First-principles data

At the PBE level, Ti2MnFe (#123) (biaxially strained by +1.5% in the (001) plane) shows a lowest zone-centre optic mode frequency (negative when imaginary) of 151.8 cm^-1.